Simulation summary

Task: estimate the r²SCAN+U shifted to the HSE06 gap result for monoclinic CuCo(SO4)2 in #14.
Answer: refractive index at 589 nm (nearly perpendicular to the bc plane) 1.73, refractive index at 589 nm (along b) 1.78 and refractive index at 589 nm (at 3° from c) 1.86

Task: estimate the DFT (r2SCAN) result for rhombohedral Sc-Cu-Au compound Sc4CuAu3 in #166.
Answer: colour CIELAB (L*) 64, colour CIELAB (a*) 17, colour CIELAB (b*) 8 and colour CIELAB (C*) 18